DFT results

GW (G0W0@HSE06) predicts that orthorhombic Tl<sub>3</sub>VO<sub>4</sub> (thallium(I) orthovanadate) (space group Imm2) ([100] axis strained uniaxially by -1.5%) has a theoretical lowest direct bandgap of 4.234 eV.